Simulation summary

1. Pt3AgCu2Al2 [Pmmm], Cd substituting for Cu, 1 in 8: HSE06 energy of substitution 0.56 eV
2. pentaniobium trisilicide (Nb5Si3) [No. 69], point defect Pd_Si (9-fold site), 1 in 12: r2SCAN+rVV10 (remark: doubtful) energy of substitution 2.02 eV
3. Hf2Pt2Se5Te3 [No. 6], point defect Sb_Se (site 3 of 5), 1 in 10: rVV10 energy of substitution 1.53 eV
4. TiPdNi4 [No. 216], point defect Au_Pd, 1 in 4: LDA (remark: doubtful: it includes the strain energy of another functional's geometry) energy of substitution -0.04 eV
5. BaCdOSe [P63mc], In substituting for Cd, 1 in 8: SevenNet-l3i5+D3(BJ) (machine-learned potential) energy of substitution -0.12 eV
6. Ti6PtAu [No. 200], point defect Pd_Au, 1 in 4: MACE-MPA-0 (machine-learned potential) energy of substitution -0.01 eV
7. La4AgZn3 [No. 123], point defect Mg_Ag, 1 in 4: HSE06 energy of substitution 0.38 eV
8. AgCuIn2Te4 [No. 121], point defect Zn_Ag, 1 in 4: LDA (remark: doubtful: it includes the strain energy of another functional's geometry) energy of substitution -0.02 eV
9. SnGeSi6 [No. 25], point defect P_Ge, 1 in 4: PET-MAD-S 1.6 (machine-learned potential) energy of substitution 0.11 eV
10. TiPtCu4 [F-43m], Sc substituting for Ti, 1 in 4: HSE06 energy of substitution -0.87 eV
11. HfZr3P4 [No. 221], point defect Sb_P (next to 2 Hf and 4 Zr), 1 in 16: HSE06 energy of substitution 2.14 eV
12. Hf4GeC2P [No. 187], point defect Si_C, 1 in 8: PBEsol energy of substitution 2.55 eV
13. HfTiInN [No. 164], point defect Fe_Ti, 1 in 8: r2SCAN energy of substitution 2.52 eV
14. zircon (ZrSiO4), point defect Mg_Si, 1 in 6: WC (remark: doubtful: it includes the strain energy of another functional's geometry) energy of substitution 7.11 eV
15. CoAuIn3 [P3m1], Pb substituting for In (9-fold site), 1 in 18: HSE06 energy of substitution 0.82 eV
16. CoNi3Cu4 [No. 99], point defect Cd_Cu (site 2 of 3), 1 in 16: r2SCAN+rVV10 (remark: doubtful: it includes the strain energy of another functional's geometry) energy of substitution 0.54 eV
17. Li2AgTlCl6 [No. 146], point defect Al_Tl, 1 in 4: HSE06 energy of substitution -3.49 eV
18. β-molybdenum disilicide, point defect Ru_Si, 1 in 18: SCAN+rVV10 (remark: doubtful: it includes the strain energy of another functional's geometry) energy of substitution 1.98 eV
19. CaAgZn4 [No. 216], point defect Sr_Ca, 1 in 4: HSE06 energy of substitution 0.38 eV
20. V15Ru [No. 221], point defect Cr_V (site 4 of 4), 1 in 30: PBEsol energy of substitution -0.06 eV
21. Zn3Al2Sn3N8 [No. 81], point defect Ge_Al (site 2 of 2), 1 in 4: HSE06 (remark: doubtful: it includes the strain energy of another functional's geometry) energy of substitution 2.98 eV
22. NbMoS2Se2 [No. 156], point defect I_Se (next to 3 Nb), 1 in 8: rev-vdW-DF2 energy of substitution -0.05 eV
23. lead tetraborate (PbB4O7) [No. 31], point defect In_Pb, 1 in 4: LDA (remark: doubtful: it includes the strain energy of another functional's geometry) energy of substitution 1.39 eV
24. Sc4Pd2NiZn [No. 166], point defect Ag_Zn, 1 in 4: r2SCAN+SOC energy of substitution 0.25 eV